H at an interstitial site in amorphous In-Ga-Mg oxide (In:Ga:Mg = 1:1:1 at. ratio) by HSE06 (relaxed in HSE06) (remark: a learned potential made the glass; the activation energy is too high, to judge by measurements on In-Ga-Zn oxides) → σEm,LR over samples, from the deepest site, q = +1 0.30 eV
H interstitial in amorphous In-Hf-O (In:Hf = 5:1) by HSE06 (relaxed in HSE06) (remark: a learned potential made the glass; the activation energy is too high, to judge by measurements on In-Ga-Zn oxides) → σEm,LR over samples, from the deepest site, q = +1 0.14 eV
H interstitial in amorphous In-Si-O (In:Si = 5:1) by HISS (remark: a learned potential made the glass; the activation energy is too high, to judge by measurements on In-Ga-Zn oxides) → σEm,LR over samples, from the deepest site, q = +1 0.17 eV
H interstitial in amorphous In-Sn-O (In:Sn = 9:1) by r²SCAN (remark: a learned potential made the glass; the activation energy is too high, to judge by measurements on In-Ga-Zn oxides) → σEm,LR over samples, from the deepest site, q = +1 0.12 eV
O-site vacancy in 1:3 In:Zn amorphous oxide (cation atomic ratio) by HISS (remark: a learned potential made the glass; not checked against measurements) → σEm,LR over samples, from the deepest site, q = +2 0.24 eV